compound & space group & method & remark & Nb6CuP2–Nb6CuAs2 mixing energy (P-62m endmembers as reference) [meV atom⁻¹] \\
\hline
Nb6CuAsP & P-6 & HSE & doubtful: the cell and its end members may not have kept one structure & -26.09 \\